DFT results

With PBEsol on HSE06 geometries, we obtain for the point defect Pd$_\text{Ga}$ in wurtzite GaN (space group P6$_3$mc) (charge -1, spin 1, about Cs symmetry, nucleus: Ga with 4 N at 1.90 to 1.96 Å, 3.24 Å from the atom with the most spin, mean of 2 alike) (remark: the isotropic part lacks core polarization) a gallium-69 contact hyperfine constant of -14.9 MHz and an axial hyperfine coupling constant b of ⁶⁹Ga (with A∥ = a + 2b) of 0.62 MHz.

Calculations on a lone Y ad-atom on Ta(110) with RPBE (remark: the same calculation in r2SCAN+rVV10 missed its lab check on metal adatoms) yield an adatom adsorption energy, E$_{ads}$ = E(slab+atom) − E(slab) − E(atom) of -4.362 eV.

Calculations on the reaction Si-H + H2S → Si-SH + H2 of one molecule with one Si-H bond in amorphous Si$_{40}$C$_{44}$H$_{60}$ (SiC:H, [H] = 42 at.%) (at one 1.5 Å bond picked for a low transition state, with the attacked Si bonded to 1 H and 3 C, and the leaving H to 1 Si, in the product) with r2SCAN+rVV10 (remark: the glass is a bond-switching model) yield a Bader effective charge of the Si being attacked of 2.69 e and an atoms-in-molecules (AIM) net charge of the molecule's sulfur of -0.66 e.

Calculations on the point defect K$_\text{Sc}$ in cubic Sc-Al compound ScAl (space group Pm$\bar{3}$m) with r²SCAN yield a Bader charge on K of 0.52 e, a K site moment, m(K) of 0 μB, a relaxation volume of 15.0 Å3, a minimum K-Al distance of 3.08 Å and a minimum K-Sc distance of 3.32 Å.

Calculations on the Y$_\text{Zr}$–Nb$_\text{Zr}$ center in monoclinic O$_2$Zr (charge +1, spin 1/2, about C1 symmetry, nucleus: O with 2 Zr at 2.17 to 2.19 Å and 1 Y at 2.36 Å, with the most spin) with HSE06 yield a ¹⁷O HFC principal value A$_{ii}$ (lowest in magnitude) of 78.4 MHz, a ¹⁷O principal hyperfine coupling constant (middle by magnitude) of 79.1 MHz, a largest-magnitude principal value of the ¹⁷O hyperfine tensor of -287 MHz and an A$_{iso}$^core(¹⁷O) of 103 MHz.

Calculations on a kink in the A step (close-packed, with a square microfacet) on the (111) surface of Rh (space group Fm-3m) (unreconstructed, from the vicinal (659) surface with kinks 9.3 Å apart and terraces 8.8 Å wide, mean over the Rh atoms with 9 neighbours within 3.20 Å) with GGA-PBEsol yield a displacement Δz from the ideal bulk site along the outward normal of the vicinal surface of -0.07 Å, a mean bond strain with respect to the bulk crystal of -0.9 % and an occupied d-band center relative to the Fermi level of -2.61 eV.

Calculations on the nearest metal to an H on metal at an O vacancy holding two H (charge +2) in amorphous multicomponent oxide with In, Ga and Zn cations in a mole ratio of 3:2:1 with HSE06 ΔSCF on r2SCAN geometries (remark: not checked against measurements; a learned potential made the glass; without the cell's charged background, about 0.2 eV higher per unit of positive charge) yield an average Ga 2p chemical shift at 4 gallium sites from the mean gallium binding energy in the defect-free film of 0.23 eV, a Ga 2p CLS (min. of 4 Ga sites, site BE minus average Ga BE in the defect-free film) of 0.06 eV and a ΔBE(Ga 2p) relative to the Ga mean in the defect-free film (max of 4 Ga sites) of 0.32 eV.

Calculations on the point defect Ru$_\text{i}$ in cubic magnesium cadmium telluride (Mg$_3$CdTe$_4$) (space group P$\bar{4}$3m) (an ordered alloy) with r2SCAN+rVV10 with HSE06 band edges (remark: a lower state may be missing; spin-orbit coupling matters here, and is left out; less sure for a partly filled d or f shell; the host's gap may be too narrow) yield a charge-state transition level (+/2+) referenced to the VBM of 0.55 eV, a charge-state transition level (+/2+) under the CBM of 2.20 eV, a charge-state transition level (0/+) referenced to the VBM of 1.56 eV, a charge-state transition level (0/+) under the CBM of 1.19 eV, a charge-state transition level (−/0) referenced to the VBM of 2.42 eV and a charge-state transition level (−/0) under the CBM of 0.34 eV.